Simulation summary

| Crystal | Symmetry | Theory | Remark | Result |
|---|---|---|---|---|
| CuTaCo2 | No. 123 | EAM (force field) | doubtful: it relaxed to a cell whose proportions differ from the given one's by over 8% | c11 133.6 GPa; c12 140.4 GPa; c13 134.0 GPa; c33 140.3 GPa; c44 89.38 GPa |
| ThMg2 | Fd-3m | PET-OMat-S (machine-learned potential) | - | c11 86.43 GPa; c12 28.24 GPa; c44 -15.01 GPa |
| SnZnO2 | P-6m2 | DFT (PBE) | doubtful: the cell is unstable against strain in DFT | c11 85.63 GPa; c12 123.6 GPa; c13 69.66 GPa; c33 114.5 GPa; c44 26.80 GPa |
| BaB12Si | No. 123 | SevenNet-l3i5 (machine-learned potential) | - | c11 293.9 GPa; c12 57.38 GPa; c13 56.15 GPa; c33 314.3 GPa; c44 -7.82 GPa |
| NaPb | Pm-3m | PET-OMat-S (machine-learned potential) | - | c11 21.44 GPa; c12 22.27 GPa; c44 19.02 GPa |
| PdIr2Si3 | No. 99 | SevenNet-l3i5 (machine-learned potential) | doubtful: it relaxed to a cell whose proportions differ from the given one's by over 8% | c11 197.2 GPa; c12 251.1 GPa; c13 183.5 GPa; c33 288.1 GPa; c44 55.86 GPa |
| ZrSiC2 | No. 160 | DFT (PBEsol) | doubtful: the cell is unstable against strain in DFT | c11 283.1 GPa; c12 93.63 GPa; c13 96.92 GPa; c33 362.4 GPa; c44 -18.27 GPa |
| Pb2SnTiO6 | No. 99 | MACE-MPA-0 (machine-learned potential) | - | c11 223.4 GPa; c12 62.81 GPa; c13 67.90 GPa; c33 70.33 GPa; c44 -41.66 GPa |
| AuAg2Sn | No. 225 | DFT (PBE) | doubtful: the cell is unstable against strain in DFT | c11 73.74 GPa; c12 88.63 GPa; c44 31.53 GPa |
| AgCoO2 | No. 166 | DFT (PBEsol) | doubtful: the cell is unstable against strain in DFT | c11 314.6 GPa; c12 127.6 GPa; c13 80.13 GPa; c33 146.6 GPa; c44 -20.77 GPa |
| Ca6MgTl | No. 166 | SevenNet-l3i5 (machine-learned potential) | - | c11 30.26 GPa; c12 17.34 GPa; c13 12.03 GPa; c33 40.92 GPa; c44 2.19 GPa |
| D022 TaAl3 | No. 139 | EAM (force field) | - | c11 115.9 GPa; c12 156.6 GPa; c13 92.44 GPa; c33 110.4 GPa; c44 33.23 GPa |